Computed values

| Compound | Space group | Theory | Result |
|---|---|---|---|
| monoclinic Cs2Se4Te | C2/m | r2SCAN+rVV10 | effective hole mass along a direction tilted 4° from the c axis 0.54 m_e; m*_h,b 1.1 m_e; effective hole mass along a direction tilted 4° from the normal to the b–c plane 2.3 m_e |
| trigonal DyGdO4Rb2 | P-3m1 | DFT-r2SCAN | m_h (∥ ab) 2.8 m_e |
| RbCaVBr6 | P312 | r2SCAN+U+rVV10 | m_h (∥ ab) 6.9 m_e; m_h* (∥ c) 7.4 m_e |
| orthorhombic Ba3CrN4 | Pnma | DFT-r2SCAN | a-axis hole mass m_h,a 1.3 m_e; m*_h,b 2.1 m_e; m_h* (∥ c) 4.2 m_e |